Calculated properties

We ran r²SCAN molecular dynamics on the recoil ejection of OH from the surface of hydroxylated α-Al2O3(1-102), with 4.1 terminal OH and 4.1 bridging OH per nm² (COM kick to OH along the outward normal, E_recoil = 6.946 eV, 1 O-Al bond to slab, group's O at depth 0.75 Å from topmost atom, A_cell = 1.22 nm², T = 0 K, one run) and found that its backward pull on the OH unit 6.26 fs into the trajectory is 3.45 eV/Å, its backward pull on the OH unit 13.44 fs into the trajectory is 2.89 eV/Å, its backward pull on the OH unit 21.89 fs into the trajectory is 2.06 eV/Å, its backward pull on the OH unit 30.89 fs into the trajectory is 1.46 eV/Å and its backward pull on the OH unit 42.89 fs into the trajectory is 0.69 eV/Å.
We ran HSE06-D3(BJ)//r²SCAN+rVV10 on the etch step F2(g) → F (on a further Si and a further Si) + F (on the site's neighbour Si), with the surface's Si-Si parted (the first reaction of F2 near the Si-Si dimer bond of (*Si)2(*SiF)SiF; biaxially strained by -2%) on silicon (100) surface in the 2×1 reconstruction with one fluorine atom at each end of every dimer (in-plane cell area of 1.14 nm²) (remark: not checked against measurements) and found that its pre-reaction adsorption energy (negative = favorable) is -0.04 eV and its energy of the product state with respect to the non-interacting reactants is -6.38 eV.
When Al/1H-NbS2 free-standing monolayer with one S2 double vacancy, both S atoms of a column removed (one Al atom) is calculated with rev-vdW-DF2 (remark: not checked against measurements), the Eb for penetration through the sheet, from the landing site is 1.68 eV.
We ran r²SCAN with half a core hole on an O atom (neighbours Zn at 1.90 Å (which has 4 O), Zn at 1.90 Å (4 O), In at 2.10 Å (5 O)) in amorphous InGaZnO_x (In/Ga/Zn molar ratio 1/1/4) (quenched sample no. 1, free of defects, convolved with a 1 eV broadening function, energies calibrated on the observed peak of ZnO) (remark: such values missed their lab check; a learned potential made the glass) and found that its E_onset (O K-edge, σ = 0.25 Mb) is 531.46 eV, its O K-edge XAS centroid (528–548 eV) is 538.70 eV, its location of the 1st of 5 maxima in the O K-edge absorption cross-section is 532.7 eV, its O K-edge photoabsorption peak location (no. 2 of 5) is 534.3 eV, its E_peak (O K-edge absorption, peak 3 of 5) is 535.9 eV and its X-ray absorption peak energy Ep (O K edge, 4th of 5 peaks) is 540.0 eV.
We ran ωB97M-V/SMD//B3LYP-D4 on the wet-etch step in which aqueous HF2⁻ cleaves the Ge-H bond of the Ge cluster model Ge(GeH3)3-H (direct mechanism with no adduct intermediate, 3 additional explicit waters, etchant concentration 1 mol/L) (remark: this method missed its lab check; the change with temperature is unreliable; ωB97M-V's barriers for Ge and SiGe are far above those from measured etch rates) and found that its activation free energy at 80 °C (largest rise from the reactants or any earlier minimum) is 144.8 kJ mol⁻¹ and its log10(k_Eyring/s⁻¹) per bond at 80 °C with 1 mol/L etchant is -8.5.
When a regular Si-O bond near the interface of nitrided SiO2 on 4H-SiC(11-20) (0.7 Å into the amorphous SiO2 from interface 1, total charge 0, reaction: Si-O + HF → Si-F + H-O) is calculated with DFT-r2SCAN (remark: one path at one site in one model; an end point may not be fully relaxed; only H's modes are counted, with one too many at the saddle; not checked against measurements), the zero-point energy correction to the forward activation energy, with hydrogen is -0.068 eV, the zero-point energy of the transition state minus that of the reactant state, with deuterium is -0.048 eV, the ΔZPE of the reverse barrier with hydrogen is -0.084 eV, the ZPVE correction to the reverse reaction barrier with D is -0.060 eV, the zero-point energy contribution to ΔE of reaction, with hydrogen is 0.016 eV and the zero-point energy correction to the reaction energy, with deuterium is 0.012 eV.
We ran rev-vdW-DF2 on the Rh(CH3C(O)CHC(CH2)O)(CO)2/Rh(111) adsorption system (remark: this method missed its lab check) and found that its formation energy w.r.t. Rh(s) + CH4(g) + H2O(g) + H2(g) is 6.54 eV.
When the surface reaction Ir(CH2CHCH2)2* + O* ⟶ Ir(CH2CHCH2)(CH2CHCH)* + OH* on the Ir(111) slab is calculated with rev-vdW-DF2 (remark: the barrier may be far too high, as the path may not begin at the reactant's lowest pose), the stretched C-H bond length in the TS geometry (bond breaking) is 1.32 Å, the length of the forming H-O bond in the transition state is 1.29 Å, the abs(ν_imag) at the TS, rigid slab is 1313 1/cm, the total net Bader charge of the adsorbed species in the TS geometry is -0.41 e and the zero-point energy correction to the forward activation energy is -0.12 eV.
When the reaction Si3H8(g) + H* → SiH3* + Si2H6(g) (exchange with a surface group; the molecule's Si atom gives one of its own H atoms to the leaving group, and takes the surface's) at a surface Si atom on H-terminated Si(001)-(2×1) with a subsurface Ge neighbour (one atom, just below the reaction site) (surface supercell of 2.36 nm²) is calculated with transition-state theory on r²SCAN+rVV10 (remark: not checked against measurements; a higher saddle may lie on the way; a lower path may exist), the lg(r/s⁻¹) per free surface site, gas → TS, 1 Torr, 400 °C is -10.3, the lg(r/s⁻¹) per free surface site, gas → TS, 1 Torr, 600 °C is -7.6, the lg(r/s⁻¹) per free surface site, gas → TS, 1 Torr, 800 °C is -5.9, the lg(r/s⁻¹) per free surface site, gas → TS, 1 Torr, 1000 °C is -4.7, the log10(k/s⁻¹) from the adsorbed state at 400 °C is -1.3 and the log10(k/s⁻¹) from the adsorbed state at 600 °C is 1.9.
We ran PBEsol ΔSCF on r²SCAN+rVV10 geometries on a C atom (bonded to H and 2 N; C-N 1.34 Å) of intact adsorbed 1,2,4-triazole on Mo(110) slab with a p(2×1) array of O adatoms in threefold-coordinated hollows (½ monolayer) (adsorbate coverage of 0.89 per nm²) (remark: not checked against measurements) and found that its core-level C 1s binding-energy shift (relative to C bonded to H and 2 N in gaseous triazole, 1.32 and 1.36 Å from its heavy neighbours, after adding the adsorbate-free surface's work function) is -1.24 eV.
We ran B3LYP-D4/C-PCM on the first transition state in the aqueous cleavage of the Si-N bond of SiF3-N(SiH3)2 (a cluster model of silicon nitride) by water (helped by NH4⁺) (3 further explicit waters, etchant at 1 mol/L, associative path; at this point: Si-O forms) and found that its length of the Si–N bond to the leaving group is 1.692 Å, its imaginary frequency (absolute value) is 122 1/cm, its forming Si–O bond distance is 2.311 Å and its entering group–reaction centre–leaving group angle is 88 deg.
We ran RPBE on fluorine at the coincidence-lattice interface between the (110) face of Mo and the (001) face of TiN (1 solute per 0.84 nm², 12:10 surface unit cell match, twist angle 26.2°, TiN strain -1.9% and -4.1%) (remark: not checked against measurements; an idealized interface, with no sites tried inside the TiN) and found that its segregation energy at the preferred site with respect to the substitutional position in bulk Mo (negative = exothermic) is -2.97 eV.
When Mg in an interstitial position in anosovite-type tantalum(V) nitride (atoms exchanged with reservoirs of the pure elements) is calculated with DFT-HSE06 (remark: a lower state may be missing; not checked against measurements), the formation energy for EF in the middle of the band gap is -2.50 eV, the thermodynamically stable charge state at EF = E_VBM + Eg/2 is 2 e and the defect formation energy of the +2 charge state for EF at the valence band edge is -4.77 eV.
We ran r²SCAN+rVV10 on a 5-atom Au cluster on the bare GaAs(110) surface (adsorbed without reacting with the surface) (remark: this method missed its lab check; may include a change of the surface itself; a larger cell may hold a lower, longer shape; the flat form isn't level) and found that its energy of the heaped or upright form less the flat-lying form is 0.46 eV.
We ran PBE0-D3(BJ)//ωB97X-D3(BJ) on the gas-phase ion-pair formation e⁻ + Ru(cod)(CO) → Ru(cod)⁻ + CO⁺ + e⁻ (cod: 1,5-cyclooctadiene) (remark: not checked against measurements) and found that its reaction threshold energy from thermochemistry at 0 K is 15.68 eV.
When the reaction Ru(tmm)(CO)3 → Ru(tmm)(CO)2* + CO (Ru(tmm)(CO)3 = tricarbonyl(trimethylenemethane)ruthenium) at a full inhibitor layer of ethanol (bound by EtOH + OH* → C2H5O* + H2O; 5.9 per nm²), less one molecule per cell, on amorphous HfO2 with 6.7 OH/nm² (supercell area 1.19 nm², p_gas = 10 Pa) is calculated with transition-state theory on r²SCAN+rVV10 (remark: not checked against measurements; one patch of a glass that a learned potential made; with estimated vibrations), the log10 of net reaction events per site per second at 150 °C, disregarding competing reactions is -22.7, the log10 of net reaction events per site per second at 250 °C, disregarding competing reactions is -18.3 and the log10 of net reaction events per site per second at 350 °C, disregarding competing reactions is -15.3.
We ran rev-vdW-DF2 on (CH3)3CN adsorbed on Si-terminated tetragonal MoSi2(112) (A = 1.65 nm²) (remark: not checked against measurements; the surface itself rearranges; at best metastable in rev-vdW-DF2; a forced packing, past saturation) and found that its adsorbate formation energy, averaged over all adsorbates at 4.8/nm², with respect to CH4(g), NH3(g) and H2(g) is 3.10 eV.
We ran optB88-vdW on rev-vdW-DF2 geometries on an ordered monolayer of the phosphonic acid C11H25O3P (R-PO(OH)2 → RPO3H* + ½ H2, R = undecyl) on clean Cu(100) single-crystal surface (5.26 molecules/nm², 2 per cell) (remark: this kind of calculation missed its lab check; such changes were mostly too negative; noisy by about 0.05 eV; a proton has passed between the heads, so the equation gives their average form) and found that its overlayer-induced change in work function ΔW is -0.76 eV.
When substitutional Ti on the Sn site in rutile stannic oxide (space group P4_2/mnm, tetragonal) (neutral charge state, isotropic average) is calculated with PBEsol (partly with r²SCAN force constants) + T-matrix and Boltzmann transport (remark: the same calculation in r2SCAN missed its lab check), the κL at room temperature with 1 × 10¹⁷ defects/cm³ is 38.4 W/(m·K), the lattice thermal conductivity at room temperature for a defect concentration of 1 × 10¹⁸ cm⁻³ is 38.3 W/(m·K), the phonon thermal conductivity at room temperature and a defect density of 1 × 10¹⁹ cm⁻³ is 37.9 W/(m·K), the κ_latt(300 K) at a defect concentration of 1×10²⁰ cm⁻³ is 34.4 W/(m·K) and the phononic thermal conductivity at room temperature with 1 × 10²¹ defects per cubic centimetre is 21.8 W/(m·K).
When substitutional Sn on the Sc site in ordered Sc0.125Al0.875N (space group Cm, monoclinic) (ordered phase of the alloy) is calculated with DFT-HSE06, the dNN(Sn–N) at q = +1 is 2.02 Å, the magnitude of the Sn displacement from its lattice site for defect charge +1 is 0.04 Å, the dNN(Sn–N) at q = -1 is 2.11 Å and the magnitude of the Sn displacement from its lattice site for defect charge -1 is 0.14 Å.
We ran rev-vdW-DF2 on SiCl adsorbed on Si-terminated tetragonal WSi2(112) (A = 1.24 nm²) (remark: not checked against measurements; the surface itself rearranges) and found that its adsorbate formation energy, averaged over all adsorbates at 6.4/nm², with respect to SiH4(g), HCl(g) and H2(g) is -1.25 eV and its adsorbate formation energy, averaged over all adsorbates at 10.5/nm², with respect to SiH4(g), HCl(g) and H2(g) is -0.99 eV.
We ran rev-vdW-DF2//r²SCAN+rVV10 on the removal of one surface atom as AlF3(g) on AlN(10-10), with one F on each top Al and one H on each top N, after adsorbing 2.2 HF per nm² (cell area 0.93 nm²) (remark: not checked against measurements; a rebuilt layer, which a real surface needn't reach; an upper bound) and found that its minimum removal energy over the sites sampled, any ligands coming from the surface is 4.30 eV.
We ran DFT-HSE06 on an As atom (bonded to 1 Al at 2.43 Å, 1 Ga at 2.44 Å and 1 In at 2.61 Å; 4.5 Å from the defect's centre; 1.0 Å into the In0.5Ga0.5As from the interface) at an As dangling bond (backed by one Al, one Ga and one In) (charge -1; 0.8 Å into the In0.5Ga0.5As from the interface) in a stack of As-terminated In0.5Ga0.5As(001)/Al2O3 heterostructure (remark: one small model of the interface; the alloy is an ordered stand-in) and found that its ground-state As partial charge from intrinsic atomic orbitals is -0.42 e.
When wurtzite AlN with In on 33.3% of the cation sites ((0001) film at -1% biaxial strain, one quasi-random Al32In16N48 cell, lowest unconstrained path found for polarization reversal in 48 formula units) is calculated with HSE06 on r²SCAN+rVV10 geometries, the theoretical band gap (at the transition state) is 2.90 eV.
When H interstitial in amorphous In-Ga-Zn-O (In:Ga:Zn = 3:2:1) (sample mean, EF at the conduction-band edge, referenced to ½H2) is calculated with DFT-HSE06 (remark: a learned potential made the glass; the activation energy is too high, to judge by measurements), the formation plus migration energy for long-range diffusion, from the lowest-energy site, charge state +1 is 0.11 eV.
When perovskite SrHfO3 ((001) film at -1% biaxial strain, space group P21/m) is calculated with r²SCAN+rVV10 (remark: not checked against measurements), the average length of the bonds to strontium is 2.668 Å, the shortest Sr bond length is 2.489 Å, the effective CN of Sr atoms is 8.1, the maximum strontium offset with respect to its site in the ideal structure is 0.16 Å, the average length of the bonds to hafnium is 2.071 Å and the shortest Hf bond length is 2.062 Å.
When CH3F on a clean germanium (100) surface, p(2×2) reconstruction with asymmetric (buckled) dimers (intact molecule, surface coverage 0.78 nm^-2) is calculated with r²SCAN+rVV10, the net Bader charge of the adsorbate is -0.02 e and the change in vacuum level on adsorption is -0.27 eV.
We ran r²SCAN-D4/SMD//B3LYP-D4 with 12 explicit outer waters on the reaction [MoO2F2(OH)(H2O)]⁻(aq) ⇌ [MoO3F2(H2O)]²⁻(aq) + H⁺(aq) (remark: the same calculation in ωB97M-V/SMD missed its lab check; the method's mean absolute error on like measurements is 2.6 log units) and found that its acid dissociation exponent at 25 °C is -0.2.
We ran HSE06 on r²SCAN+rVV10 geometries on the antipolar Pbca phase of Hf0.5Zr0.5O2 with 6.25% of the cations replaced by Al, another 3.12% by Ge and 1.56% of the O atoms removed for charge compensation (fully relaxed Zr15Hf14Al2GeO63 supercell, one special quasi-random structure) (remark: not checked against measurements) and found that its theoretical band gap (counting any defect levels) is 5.26 eV.
When hydroxylated α-cristobalite SiO2(101) with 4.9 single silanols per nm², after adsorption of 1.2 HF per nm² (cell area 1.63 nm²) is calculated with r²SCAN+rVV10, the q_H from Bader charge analysis, averaged over added H with 1 O in the first coordination shell is 0.62 e and the d(H-O), mean for added H bonded to 1 O is 0.971 Å.
We ran r²SCAN+rVV10 on Mn-doped tetragonal (P42/nmc) ZrO2 with Mn on 6.25% of cation sites and compensating vacancies on 3.12% of O sites (fully relaxed Zr30Mn2O62 supercell, one special quasi-random structure) (remark: not checked against measurements) and found that its VRH bulk modulus is 175 GPa and its polycrystalline shear modulus in the Hill approximation is 66 GPa.
We ran RPBE on a single Mo adatom on bare C54-TiSi2(001) (adsorbed without reacting with the surface) (remark: the same calculation in r2SCAN+rVV10 missed its lab check; rests on an intact structure that is metastable against reacting with the surface; the thin slab distorts; the surface is metastable, as it has a lower form) and found that its binding energy relative to the free atom (positive = bound) is 3.81 eV.